Formula & Method & Remark & Result \\
\hline
P21/m ZrTe3(001) on Pm-3m SrTiO3(100) & r²SCAN+rVV10 & this method failed a lab check: work of separation & work of separation (WoS) 0.433 J m⁻² \\
hexagonal ZnO (0001)A/distorted antiperovskite Ca$_3$AsN (110) interface & r²SCAN+rVV10 & - & work of separation (WoS) 2.04 J m⁻²; shortest interfacial contact distance 1.97 Å; interface dipole 1.87 eV \\
rhombohedral KBrO$_3$ (11$\bar{2}$0)/anosovite-type Ta$_3$N$_5$ (001) interface & r²SCAN+rVV10 & - & work of separation (WoS) 1.07 J m⁻²; shortest interfacial contact distance 1.81 Å; interface dipole -0.122 eV \\
tetragonal SrO$_2$ (001)/monoclinic La$_2$SiO$_5$ (010) interface & r²SCAN+rVV10 & - & work of separation (WoS) 0.622 J m⁻²; shortest interfacial contact distance 2.38 Å; interface dipole -0.369 eV \\
Cr (110) on a ScPO$_4$ (100) substrate & r²SCAN+rVV10 & this method failed a lab check: a work of adhesion's change between two substrates & interfacial cleavage energy 1.07 J m⁻²; min(W$_{sep}$, 2γ_metal) 1.07 J m⁻²; θ$_c$ 131 degrees \\
face-centered cubic Pb (111)/InSe (0001) [P$\bar{6}$m2] interface & r²SCAN+rVV10 & this method failed a lab check: work of separation & work of separation (WoS) 0.386 J m⁻² \\
pyrite-type PdAs$_2$ (100)/cubic ZrMo$_2$ (100) interface & r²SCAN+rVV10 & - & work of separation (WoS) 3.49 J m⁻²; shortest interfacial contact distance 2.48 Å; Φ(PdAs$_2$) − Φ(ZrMo$_2$) 1.66 eV \\
hexagonal Cr$_2$AlC (0001)/cubic TaN (100) interface & r²SCAN+rVV10 & - & work of separation (WoS) 3.95 J m⁻²; shortest interfacial contact distance 2.18 Å; Φ(Cr$_2$AlC) − Φ(TaN) 1.69 eV \\
Mo (110) on a TiC (001) substrate & r²SCAN+rVV10 & - & interfacial cleavage energy 3.89 J m⁻²; min(W$_{sep}$, 2γ_metal) 3.89 J m⁻²; θ$_c$ 81.2 degrees; interfacial separation 1.54 Å \\
I41/amd BaCu2O2(001) on Pm-3m KMnF3(100) & r²SCAN+rVV10 & - & work of separation (WoS) 1.58 J m⁻²; shortest interfacial contact distance 1.99 Å; interface dipole -0.437 eV \\
TiN (001) on an ε-TaN-structured TaN (10$\bar{1}$1) substrate & r²SCAN+rVV10 & - & interfacial cleavage energy 2.57 J m⁻²; min(W$_{sep}$, 2γ_metal) 2.57 J m⁻²; θ$_c$ 63.9 degrees; interfacial separation 1.77 Å \\
cubic TaC (100)/hexagonal Co (0001) interface & r²SCAN+rVV10 & - & work of separation (WoS) 3.02 J m⁻²; shortest interfacial contact distance 2.17 Å; Φ(TaC) − Φ(Co) -1.53 eV \\
tetragonal ThOS (001)/cubic CaS (100) interface, coincidence cell 2 & r²SCAN+rVV10 & - & work of separation (WoS) 0.336 J m⁻²; shortest interfacial contact distance 3.31 Å; interface dipole 0.113 eV \\
Fm-3m Cu(100) on P6/mmm Li3N(10-10), fit 2 & r²SCAN+rVV10 & this method failed a lab check: work of separation & work of separation (WoS) 0.967 J m⁻² \\
monoclinic Lu$_2$WO$_6$ (001)/tetragonal KAlF$_4$ (001) interface, coincidence cell 2 & r²SCAN+rVV10 & - & work of separation (WoS) 0.679 J m⁻²; shortest interfacial contact distance 2.38 Å; interface dipole 2.86 eV \\
orthorhombic CoB (110)/cubic SnTe (100) interface & r²SCAN+rVV10 & this method failed a lab check: work of separation & work of separation (WoS) 1.78 J m⁻² \\
face-centered cubic Au (111)/zinc-blende BN (110) interface & r²SCAN+rVV10 & this method failed a lab check: work of separation & work of separation (WoS) 0.574 J m⁻² \\
rock-salt NbN (100)/body-centered cubic W (100) interface & r²SCAN+rVV10 & - & work of separation (WoS) 6.77 J m⁻²; shortest interfacial contact distance 2.09 Å; Φ(NbN) − Φ(W) -0.962 eV \\
cubic GaP (110)/monoclinic Y$_2$MoO$_6$ (100) interface, coincidence cell 2 & r²SCAN+rVV10 & - & work of separation (WoS) 0.532 J m⁻²; shortest interfacial contact distance 1.62 Å; interface dipole 0.0112 eV \\
cubic BaTe (100)/cubic MgTe$_2$ (100) interface & r²SCAN+rVV10 & - & work of separation (WoS) 0.461 J m⁻²; shortest interfacial contact distance 3.40 Å; interface dipole -1.08 eV \\
trigonal Te (10$\bar{1}$0)/orthorhombic Ba$_2$PdF$_6$ (100) interface & r²SCAN+rVV10 & - & work of separation (WoS) 0.245 J m⁻²; shortest interfacial contact distance 2.75 Å; interface dipole -0.0416 eV \\
monoclinic Te$_2$O$_5$ (001)/InSe (0001) [P$\bar{6}$m2] interface & r²SCAN+rVV10 & - & work of separation (WoS) 0.213 J m⁻²; shortest interfacial contact distance 3.05 Å; interface dipole 0.0405 eV \\
P-3m1 Co2AlSi2(11-20) on P4/mmm FePd(101), fit 3 & r²SCAN+rVV10 & - & work of separation (WoS) 3.60 J m⁻²; shortest interfacial contact distance 2.33 Å; Φ(Co$_2$AlSi$_2$) − Φ(FePd) 0.286 eV \\
F-43m GaSb(111)A on P63/mmc MoS2(0001) & r²SCAN+rVV10 & - & work of separation (WoS) 0.195 J m⁻²; shortest interfacial contact distance 3.14 Å; interface dipole -0.471 eV \\